First-principles data

compound	space group	case	method	remark	result
LiCu7O4	No. 12	-	vdW-DF-cx	-	CBM effective mass 1.96 m0
YVOSe2	No. 12	(001)-layered antiferromagnetic order	BEEF-vdW	doubtful: it includes the strain energy of another functional's geometry	ΔE with respect to the FM-initialized state 36.03 meV per V atom
RuIrO4	No. 65	-	optB88-vdW	-	mean atomic volume 10.8 Å3/atom
Co2Pt5Ni3	No. 12	+1.6% biaxial strain parallel to (001), zero out-of-plane strain	r2SCAN-L	-	computed energy band gap 0.00 eV
HfZr2Pt2NiAl3	Ima2	-	HSE06	-	computed energy band gap 0.00 eV
Ga6As5Sb	P3m1	-	PBEsol	-	bulk elastic modulus 65 GPa
La3HfN2	No. 139	-	WC	-	N(E) within ~0.2 eV of E_F 0.885 states/eV per atom
Ca2SbPO6	No. 63	-	HSE06	-	computed minimum direct energy gap 4.198 eV; orientationally averaged effective hole mass (harmonic average) 3.375 m0